Br6 Cs2 Hg1 Sn1(11-20) (R-3, No. 148), 12.0 Å thin film by r2SCAN meta-GGA -> ionisation energy 5.77 eV
K1 O3 Ta1(001) (C2/c, No. 15), 10.5 Å thin film by HSE06 hybrid DFT -> ionisation energy 7.11 eV
C1 Si7(100) (I-42m, No. 121), 10.3 Å thin film by r2SCAN+rVV10 -> ionisation energy 4.92 eV
GaBAs2 (P3m1), (11-20) surface, 3.7 Å film by HSE06 hybrid DFT -> ionisation energy 5.83 eV